DFT results

MgZn2Se3 in #157
functional: AM05
orientationally averaged effective hole mass (harmonic average): 0.356 m_0